DFT results

GaGeCO6 (#2) | r²SCAN+rVV10 | density: 3.33 g/cm³ | energy above competing phases: 104 meV/atom | cohesive energy: 5.14 eV/atom
Sc2SbTe3 (#156) | r²SCAN+rVV10 | density: 5.56 g/cm³ | energy above competing phases: 134 meV/atom | cohesive energy: 4.19 eV/atom | states at Fermi level: 0.12 per eV per atom
MgFe3CuAs4 (#215) | r2SCAN | formation energy: -0.03 eV per atom
Hf3P2S3 (#12) | r²SCAN+rVV10 (remark: the magnetic order is undecided) | largest atomic moment: 0.13 μB | magnetisation: 0.05 T | size of the spin polarisation at Fermi level: 2 %
IrCuSi2 (#11) | r2SCAN | density: 9.26 g/cm³ | energy above competing phases: 106 meV/atom | cohesive energy: 5.45 eV/atom | states at Fermi level: 0.25 per eV per atom
BaCaAu2As2 (Pnnm), (201) surface | r²SCAN+rVV10 | ionization potential: 3.55 eV
MnAl (P42/mmc) | r2SCAN | formation energy: -0.27 eV per atom [experiment: MnAl (phase not stated): formation enthalpy = -43.4 kJ/mol]
Bi2RuO5 (R-3m) | r²SCAN+rVV10 | volume: 12.8 Å³ per atom
FeGa3 (#194) | r2SCAN | gain of a non-collinear order over the lowest collinear one: 0.0 meV per magnetic atom | gain of a non-collinear order with the crystal held: 0.0 meV per magnetic atom | gain of a non-coplanar order over the lowest flat or collinear one: 0.0 meV per magnetic atom | gain of the lowest order found, collinear or not, over the try's own: 23.9 meV per magnetic atom | net moment per magnetic atom with spins free to turn: 0.00 μB | magnetisation with spins free to turn: 0.00 T
NaNdF4 (#143) | r²SCAN0 | density: 5.17 g/cm³ | energy above competing phases: -16 meV/atom
BaTi3Ga5 (C2/m) | r2SCAN | largest atomic moment: 0.46 μB | magnetisation: 0.02 T | size of the spin polarisation at Fermi level: 5 %
YTiAsO6 (#149) | r²SCAN+U+rVV10 | density: 4.92 g/cm³
Lu3RhO6 (#14) | r²SCAN+rVV10 | calculated band gap: 2.13 eV
Cs2ErInBr6 (#87) | r²SCAN+rVV10 | volume: 37.4 Å³ per atom
CuGa2Si2N5 (#1) | r2SCAN | volume: 10.3 Å³ per atom
Ti4CrGa3 (#140), double counting: fixed, bands: pbesol, kelvin: 600 | PBEsol+DMFT at 600 K with a fixed double counting | magnetic ions' share of the states at the poorer edge of the gap by DMFT, taken as 0 if there is no gap or a wide band sets it: 0.00 %
Fe4Ga2O9 (C2/m) | r²SCAN+U | density: 5.11 g/cm³
Co5TeO7 (#4) | r²SCAN+U+rVV10 | shear modulus: 32 GPa | Young's modulus: 87 GPa
YScMnNiIr (Pmmm) | r2SCAN | volume: 18.5 Å³ per atom
wurtzite-derived Mg2SbN3 (Cmc21), (110) surface | r2SCAN | surface energy: 1.76 J/m²
ZnCr2O4 (Fd-3m) | r²SCAN+U | shear modulus: 79 GPa | Young's modulus: 209 GPa
CdHf2O5 (Cmcm) | r2SCAN | shear modulus: 53 GPa | Young's modulus: 143 GPa
LiY2TaS6 (#14), without spin polarization | r²SCAN+rVV10 | calculated least direct gap: 0.99 eV
BiAuO2 (#12) | HSE06 | calculated least direct gap: 0.75 eV